{"formula": "CsLu2Cu3Se5", "sg": "Cmcm", "xc": "r²SCAN", "E_f [eV/atom]": -1.26}
{"formula": "Ruddlesden–Popper LiLaTiO4", "xc": "GGA-PBE", "net spin moment [Bohr magnetons per atom]": 0.00}
{"formula": "monoclinic Ca2Be2ZrN4", "sg": "P21/c", "case": "compare: mixture", "xc": "DFT-LDA", "V_LDA [A^3/atom]": 11.04, "energy of formation ΔEf (DFT-LDA) [eV/atom]": -1.552}
{"formula": "monoclinic CsFeSe2", "sg": "C2/c", "case": "transition: Néel", "xc": "r²SCAN+rVV10 fit to orders, mean field", "mean-field Néel temperature T_N from energy mapping [K]": 2426}
{"formula": "trirutile LiMgFeF6", "sg": "P42nm", "xc": "GGA-PBE", "volume per atom [A^3/atom]": 11.4}
{"formula": "orthorhombic LaCuGa2", "sg": "Cmcm", "case": "spin-paired calculation", "xc": "r²SCAN+rVV10", "B0 [GPa]": 81}
{"formula": "wulfenite (lead(II) molybdate)", "xc": "r²SCANh", "E_f [eV/atom]": -1.94, "measured": "formation enthalpy = -1051.9 kJ/mol (wulfenite, 298.15 K)"}
{"formula": "SnAs2", "sg": "Pa-3", "xc": "r²SCAN", "density [g/cm3]": 6.15, "decomposition energy (negative if stable) [meV/atom]": 30, "cohesive energy (E_coh) [eV/atom]": 3.02, "density of states at the Fermi level [per eV per atom]": 0.31}